Simulation summary

beryllium mercury zinc sulfide (BeHg2Zn2S5) (space group R3m, No. 160); r2SCAN meta-GGA; softest optical mode frequency at q = 0 (negative if unstable) 21.37 1/cm; Tr(κL)/3 at 300 K 1.496 W/m-K; 300 K lattice thermal conductivity (LTC) transverse to the c axis 1.985 W/m-K; average lattice thermal conductivity of the isotopically pure crystal at 300 K 1.519 W/m-K
Ga2SbTe4 (space group I4/m, No. 87); PET-MAD-S 1.6 (machine-learned potential); enthalpy of formation -0.22 eV/atom
ordered SnS0.25Se0.75 (space group Pmmm, No. 47); r2SCAN+SOC; enthalpy of formation -0.39 eV/atom
ordered Y2Se1.5S1.5 (space group Pmc21, No. 26); HISS; theoretical Eg^dir 1.877 eV
AsBr3I2Sn4 (space group C2/m, No. 12); DSH; theoretical band-gap energy 0.99 eV
Fe-Al compound Fe8Al (space group I4/mmm, No. 139); PET-OMat-S (machine-learned potential); bulk modulus B0 136 GPa
TlCu3O2 (space group P2); DFT (PBEsol); bulk modulus B0 62 GPa
titanium oxide (Ti2O) (space group P42/mnm, No. 136); r2SCAN meta-GGA; density of states within about 0.2 eV of the Fermi energy 0.605 states/eV per atom; orientationally averaged unscreened plasma frequency 3.964 eV; ħω_p,ab 3.986 eV; bare c-axis plasma frequency ωp,c 3.921 eV; ρ0λ averaged over transport directions 11.44 10⁻¹⁶ Ω m²; product of resistivity and electron mean free path in the ab plane 11.51 10⁻¹⁶ Ω m²
In5N2P3 (space group R3m, No. 160); PET-MAD-S 1.6+D3(BJ) (machine-learned potential); single-crystal elastic constant C44 30.41 GPa; polycrystalline Poisson's ratio ν (Hill average) 0.317; Vickers hardness (empirical model) 5.473 GPa; longitudinal sound velocity vl (polycrystalline) 4.963 km s⁻¹; vt (polycrystal) 2.571 km s⁻¹; Debye temperature from elastic constants 310.3 K
GeO4Sr2 (space group I4/mmm, No. 139), +2% (001) biaxial strain; r2SCAN meta-GGA; (001) out-of-plane strain -1.307 %
chromium tin oxide (CrSnO2) (space group P63/mmc, No. 194); HISS; total magnetic moment per atom 0.74 μ_B/atom
cesium bismuth sulfide (CsBiS2) (space group R3m, No. 160); DFT (PBEsol); theoretical band-gap energy 1.16 eV [measured: CsBiS2 (β, CsSbS2 type, P21/c): band gap = 1.43 eV]